DFT results

We ran DFT (PBE) on RuNiGeSi [Pm] and found that its D(E) averaged from about 0.4 eV below to about 0.4 eV above EF is 0.351 states/eV per atom.
When Pt [Fm-3m] is calculated with DFT-LDA, the D(E) averaged from about 0.4 eV below to about 0.4 eV above EF is 1.470 states/eV per atom, the Drude plasma energy ħω_p averaged over directions is 9.039 eV and the direction-averaged ρλ is 3.390 10⁻¹⁶ Ω m². Experiment gives it a plasma energy of 5.15 eV (fcc, optical).
When ordered Si0.375Ge0.375Sn0.25 [Pm] ((1,1) superlattice) is calculated with DFT (PBEsol), the D(E) averaged from about 0.4 eV below to about 0.4 eV above EF is 0.120 states/eV per atom.
When ordered AlAs0.5P0.5 [Pmmm] ((3,3) superlattice) is calculated with DFT (PBE), the D(E) averaged from about 0.4 eV below to about 0.4 eV above EF is 0.331 states/eV per atom.
We ran r2SCAN meta-GGA on AgCuSn [I4/mmm] and found that its D(E) averaged from about 0.4 eV below to about 0.4 eV above EF is 0.317 states/eV per atom.
We ran DFT (PBEsol) on HfNbSi2C4 [P3m1] ((2,2) superlattice) and found that its D(E) averaged from about 0.4 eV below to about 0.4 eV above EF is 0.265 states/eV per atom.
We ran DFT (PBE) on TaNbPSbS2 [Cm] ((1,1) superlattice) (remark: doubtful: the average over energy may be far from the value at the Fermi level itself, and can even change the other way) and found that its D(E) averaged from about 0.4 eV below to about 0.4 eV above EF is 0.401 states/eV per atom.
When FeCoSb2PS [Pm] ((1,1) superlattice) is calculated with TPSS, the D(E) averaged from about 0.4 eV below to about 0.4 eV above EF is 0.366 states/eV per atom, the spin polarization near the Fermi level is -20.29 % and the largest local spin magnetic moment μ_spin is 0.828 μB.
When ZrWSSe3 [P-3m1] ((2,2) superlattice) is calculated with r2SCAN meta-GGA, the D(E) averaged from about 0.4 eV below to about 0.4 eV above EF is 0.204 states/eV per atom.
We ran DFT (PBEsol) on YNbN2Se [P-6m2] (remark: doubtful) and found that its D(E) averaged from about 0.4 eV below to about 0.4 eV above EF is 0.112 states/eV per atom.
When ordered NbS0.5Se0.5Te [P3m1] is calculated with r2SCAN meta-GGA (remark: doubtful), the D(E) averaged from about 0.4 eV below to about 0.4 eV above EF is 0.725 states/eV per atom.
We ran DFT (PBEsol) on FeWSi2 [Amm2] and found that its D(E) averaged from about 0.4 eV below to about 0.4 eV above EF is 0.638 states/eV per atom, its spin polarization near the Fermi level is -14.15 % and its largest local spin magnetic moment μ_spin is 0.928 μB.